Simulation summary

HSE06 hybrid DFT run on MAX-phase GaNb₂C, Fe_{Ga}, 25% Fe finished: N(E) within ~0.4 eV of E_F = 0.331 states/eV per atom, spin polarisation of the electronic states near the Fermi level = 1.55 %, total spin magnetic moment of the cell = 2.052 μ_B, highest spin magnetic moment among all atomic sites = 3.083 μ_B
optB86b-vdW run on Fe₅Cr₃V [Imm2] (remark: doubtful) finished: N(E) within ~0.4 eV of E_F = 1.150 states/eV per atom, spin polarisation of the electronic states near the Fermi level = 25.52 %, highest spin magnetic moment among all atomic sites = 2.181 μ_B
MVS run on Ge₂Si₅(100) [C2/m], 15.7 Å film, hydrogen-capped finished: IP = 4.9 eV
DFT-LDA run on GaAlHgTe₂Se₂ [P1] finished: hole effective mass (harmonic mean over directions) = 0.244 m_e, mixing energy relative to HgGa₂Te₂Se₂ and HgAl₂Te₂Se₂ in the P1 structure = 3.943 meV per atom